Ca3Bi2O (No. 63)
functional: r2SCAN+rVV10
plasma frequency: 4.89 eV
rms Fermi velocity: 13.9 ×10⁵ m/s
resistivity times mean free path: 28.5 ×10⁻¹⁶ Ω m²
lowest plasma frequency: 0.14 eV
highest plasma frequency: 6.83 eV
resistivity times mean free path along best axis: 14.0 ×10⁻¹⁶ Ω m²

Cs2CeAcSe4 (No. 10)
functional: r2SCAN+rVV10 shifted to the HSE06 gap
refractive index at long wavelengths: 2.04
electronic permittivity: 4.17
refractive index at 589 nm: 2.10
birefringence at long wavelengths: 0.065
birefringence at 589 nm: 0.076
Abbe number: 23

Ca3Rh2Bi3 (Cmcm)
functional: r2SCAN+rVV10
states at the Fermi level: 0.46 per eV per atom

CaPd2Ag4 (I4/mmm)
functional: r2SCAN
shear modulus: 29.6 GPa
Young's modulus: 80.9 GPa
Poisson ratio: 0.36
density: 8.78 g/cm³
hydrostatic bulk modulus: 99.6 GPa
universal anisotropy index: 1.4